Calculated properties

Crystal, Symmetry, Method, Result
TaW5, Cmmm, DFT (r2SCAN), states at Fermi level with spin-orbit coupling 0.33 per eV per atom; cohesive energy with spin-orbit coupling 7.66 eV/atom
Mg2Ag7, Cmcm, DFT (r2SCAN), energy of formation -0.10 eV per atom
PtAg₃, "Pm3̄m, no. 221", DFT (r2SCAN), interband ε2 (3 eV) 11; interband ε2 (5 eV) 4.2
KCu(HSeO₃)₂Br, "P2/c, no. 13", r2SCAN+U, energy above hull 0.0 meV/atom; density 3.72 g/cm³
MgIrSb, "Pnma, no. 62", DFT (r2SCAN), colour CIELAB (L*) 72; colour CIELAB (a*) -1; colour CIELAB (b*) -1; colour CIELAB (C*) 1
La₅AgTe₄, "Immm, no. 71", r2SCAN+rVV10, unscreened plasma energy of free electrons 2.25 eV; least unscreened plasma energy over polarisations 1.48 eV; lowest plasmon 10.66 eV; sunlight absorbed by an opaque piece 54 %; daylight through a 10 nm film 67 %; width of hyperbolic range 0.00 eV
MgSbSe₂Br, "C2/m, no. 12", hybrid DFT (HSE06), computed least direct gap 2.37 eV; computed band gap with spin-orbit coupling 2.16 eV; computed least direct gap with spin-orbit coupling 2.27 eV
LaTiF6, Immm, r2SCAN+U, Curie Weiss temperature -0.72 K
Cs₃U₃SnSe₈, "R3̄m, no. 166", r2SCAN+rVV10, site moments (U) 2.25 μB
Sr₂CaPt, "Cmcm, no. 63", r2SCAN+rVV10, quadrupole coupling size (Ca) 2.66 MHz; highest NQR line (Ca) 0.564 MHz
YbAcS₃, "Cmcm, no. 63", DFT (r2SCAN), energy above hull 8 meV/atom; cohesive energy 5.20 eV/atom; density 6.56 g/cm³; formation energy with spin-orbit coupling -2.329 eV/atom
Sm3NiAlS7, P63, DFT (r2SCAN), electron density of states mass 5.9 m_e; effective density of conduction states at 300 K 3.6e+20 per cm³; distance to the next conduction band of its spin 0.00 eV; hole mass 2.5 m_e; hole density of states mass 6.6 m_e; effective density of valence states at 300 K 4.3e+20 per cm³
YScIn, "I4mm, no. 107", DFT (r2SCAN), largest spin moment within a sphere 0.46 μB
Ba₃PuNb₂O₉, "P3̄m1, no. 164", DFT (r2SCAN), "sizes of spin moments (with spin-orbit coupling, Pu) 3.95 μB"
Ag₂Hg₂Te₃O₁₂, "P2₁/c, no. 14", r2SCAN shifted to the HSE06 gap, refractive index at 589 nm (nearly perpendicular to the ab plane) 2.17; refractive index at 589 nm (along b) 2.18; refractive index at 589 nm (at 5° from a) 2.29
Co₂Zn, "C2/m, no. 12", DFT (r2SCAN), volume 11.5 Å³ per atom